Simulation summary

compound, space group, case, theory, result, measured
tetragonal P2Zn3, -, -, hybrid DFT (HSE06), Debye temperature TD 362 K, Debye temperature = 284 K (300 K)
CrF3, R-3c, -, HSEsol, site-resolved spin magnetic moment of Cr 2.39 μB, "ordered moment = 3 μB (rhombohedral VF3 type, for Cr, neutron diffraction)"
K2S, Fm-3m, -, HSEsol, a 7.330 Å, "a = 7.39 Å (fluorite, X-ray diffraction)"
NiSO4·H2O, C2/c, -, BEEF-vdW, site-resolved spin magnetic moment of Ni 1.63 μB, -
AsK3S11Ta2, Cc, based on the r2SCAN crystal structure, PBE0, calculated band gap 3.49 eV, "optical gap = 2.21 eV (powder, electronic absorption spectroscopy)"
cubic Dy2O3, -, -, DFT (PBEsol), formation energy per atom -3.67 eV atom⁻¹, formation enthalpy = -1863.1 kJ/mol (298 K)
hexagonal YAlO3, P63/mmc, -, hybrid DFT (HSE06), calculated Eg (direct) 5.71 eV, -
AlNi2Ta, Fm-3m, -, "BEEF-vdW, with its ensemble's spread", formation energy per atom -0.46 eV atom⁻¹, -